Computed values

Crystal; Space group; System; Theory; Result
alpha-Ta; -; -; LDA (VWN)+SOC; "average DOS within approximately ±0.2 eV of the Fermi level 1.379 states/eV per atom; average Fermi velocity 5.916 10⁵ m/s"
ordered Hf0.5Ti0.5Se2; Cmmm; -; vdW-DF-cx; average DOS within approximately ±0.2 eV of the Fermi level 0.150 states/eV per atom
ordered Ta0.5Nb0.5Al3; P4/mmm; (001) plane strained biaxially by -1%; PBEsol; "average DOS within approximately ±0.2 eV of the Fermi level 0.129 states/eV per atom; total energy per atom referenced to zero strain 3.564 meV/atom; average of the two in-plane principal stresses (tension taken as positive) -3.605 GPa"
Ag3Sb; Pm-3m; pressure: 5 GPa; LDA; average DOS within approximately ±0.2 eV of the Fermi level 0.275 states/eV per atom
Ru2PtCuAl; I4mm; -; r2SCAN; average DOS within approximately ±0.2 eV of the Fermi level 0.958 states/eV per atom
WCSe; C2/m; at the lattice parameters of WCS; PBE; average DOS within approximately ±0.2 eV of the Fermi level 0.444 states/eV per atom
β-tin Si; I41/amd; -; SCAN; "average DOS within approximately ±0.2 eV of the Fermi level 0.336 states/eV per atom; average Fermi velocity 13.19 10⁵ m/s"
W2Ni3Co3; Amm2; -; WC; average DOS within approximately ±0.2 eV of the Fermi level 0.783 states/eV per atom